DFT results

Within r²SCAN+rVV10//rev-vdW-DF2, CH3O adsorbed on Ir(100) (remark: the same calculation in rev-vdW-DF2 missed its lab check) is found to have a formation energy referenced to gas-phase CH4, H2O and H2 of 0.53 eV.